Computed values

* ZrPd<sub>6</sub>Au<sub>2</sub> (C2/m): HISS calculated E<sub>g</sub> 0.00 eV
* Sc<sub>2</sub>AgGa (P4/mmm), (110) slab, 11.7 Å thick film: DFT-LDA calculated E<sub>g</sub> 0.00 eV
* MgAuSb (F-43m), (110) slab, 6.8 Å thick film: v2-sregTM calculated E<sub>g</sub> 0.00 eV
* MnAl6Si2 (P-62m), (10-10) surface, 11.8 Å film: HSE06 hybrid DFT calculated E<sub>g</sub> 0.00 eV
* Ag<sub>2</sub>InSe<sub>2</sub>S (Cc), (010) slab, 12.5 Å thick film: DFT (PBEsol) calculated E<sub>g</sub> 0.00 eV
* Ca<sub>5</sub>Au<sub>2</sub> (C2/c), (001) slab, 7.6 Å thick film: HSE12s calculated E<sub>g</sub> 0.00 eV
* CoCuAl<sub>5</sub> (R3m): r2SCAN meta-GGA calculated E<sub>g</sub> 0.00 eV
* CaCuBi (P4/nmm): vdW-DF-cx calculated E<sub>g</sub> 0.00 eV
* Cu3Au-type TiPt<sub>3</sub>, (311) slab, 5.9 Å thick film: r2SCAN meta-GGA calculated E<sub>g</sub> 0.00 eV
* RbCdInCl<sub>6</sub> (P312): HSE06 hybrid DFT calculated E<sub>g</sub> 5.01 eV
* CdZnS2 (Pna21): HSE06 hybrid DFT calculated E<sub>g</sub> 2.66 eV
* Pb<sub>3</sub>Se<sub>2</sub>Te (P2/m): SCAN calculated E<sub>g</sub> 0.40 eV
* HfTi<sub>2</sub>Zn<sub>3</sub> (P4/mmm), (110) slab, 8.9 Å thick film: r2SCAN+SOC calculated E<sub>g</sub> 0.00 eV
* TiRh<sub>2</sub>, (010)-cut slab, ≈12 Å thick, Ti → Hf substitution at the outermost Ti sites: HSE06 hybrid DFT calculated E<sub>g</sub> 0.00 eV
* BaIr<sub>2</sub>Sn<sub>2</sub> (Fddd), (010) slab, 5.8 Å thick film: HSE06 hybrid DFT calculated E<sub>g</sub> 0.00 eV
* BaSrCaLaTe<sub>4</sub> (P2/m): HSE06 hybrid DFT calculated E<sub>g</sub> 0.00 eV
* Mg2Rh3Si (Cmmm), (010) surface, 19.0 Å film: HSE06 hybrid DFT calculated E<sub>g</sub> 0.00 eV
* Co3Pd (I4/mmm), (100) surface, 7.2 Å film: HSE06 hybrid DFT calculated E<sub>g</sub> 0.00 eV
* SrMg<sub>2</sub>Bi<sub>2</sub> (C2/m), (110) slab, 9.0 Å thick film: HSE06 hybrid DFT calculated E<sub>g</sub> 1.17 eV
* CoPt<sub>4</sub>Ni (P4/mmm), (110) slab, 7.7 Å thick film: PBEsol+DMFT calculated E<sub>g</sub> 0.00 eV
* ordered Cd<sub>0.6</sub>Hg<sub>0.4</sub>S<sub>0.6</sub>Se<sub>0.4</sub> (C2), (100) slab, 14.1 Å thick film: DFT-LDA calculated E<sub>g</sub> 0.61 eV
* BaTiO<sub>3</sub> (C2/m), (001) slab, 6.0 Å thick film: r2SCAN+D3(BJ)-ATM calculated E<sub>g</sub> 4.18 eV [lab value: bulk BaTiO3 (tetragonal, P4mm): band gap 3.2 eV]
* Hf<sub>5</sub>Sb<sub>4</sub> (I4/m): DFT (PBEsol) calculated E<sub>g</sub> 0.00 eV
* Y<sub>2</sub>Rh<sub>3</sub>Si (P6<sub>3</sub>/mmc), (10-10) slab, 14.2 Å thick film: HSE06 hybrid DFT calculated E<sub>g</sub> 0.00 eV